Computed values

We ran DFT (PBE) on HgSiN2 (space group P3m1) (-2.4% biaxial strain in the (11-20) plane) and found that its ε⊥ (normal to the (11-20) plane) is 2.635 %.

When layered NbLiO2 (+2% biaxial strain in the (11-20) plane) is calculated with DFT (PBEsol), the ε⊥ (normal to the (11-20) plane) is -0.705 %.